Calculated properties

TiNbSi4 [C2/m] by r2SCAN meta-GGA → enthalpy of formation -0.47 eV per atom
ZnPSeS2 [C2/m] by r²SCAN+D3(BJ) → enthalpy of formation -0.52 eV per atom
HfPd2Au [P4/mmm] by MACE-MPA-0 (machine-learned potential) → enthalpy of formation -0.65 eV per atom
Sr2CdBiSb [Cmc21] by GGA-PBEsol → enthalpy of formation -0.79 eV per atom
LaNiRhSn2 [P4/nmm] by r²SCAN-L (remark: doubtful: it includes the strain energy of another functional's geometry) → enthalpy of formation -0.68 eV per atom
NaLaTl2I6 [R3] by GGA-PBEsol → enthalpy of formation -1.26 eV per atom
TaMoSe4 [Pmma], isolated sheet, 1-layer-thick film by HSE06+D3(BJ) (remark: doubtful: it includes the strain energy of another functional's geometry) → enthalpy of formation -0.64 eV per atom
AlBN2 [Pc] by SevenNet-0 (machine-learned potential) → enthalpy of formation -1.17 eV per atom
Na4CuAgCl6 [Cmmm] by MACE-MPA-0 (machine-learned potential) → enthalpy of formation -1.41 eV per atom
Hf2WAl3 [R-3m] by r²SCAN+SOC → enthalpy of formation -0.40 eV per atom
Tl2CrF6 [P-3m1] by r²SCAN+rVV10 (remark: doubtful: it includes the strain energy of another functional's geometry) → enthalpy of formation -2.51 eV per atom
CsLiCu2Br4 [I222] by r2SCAN meta-GGA → enthalpy of formation -1.21 eV per atom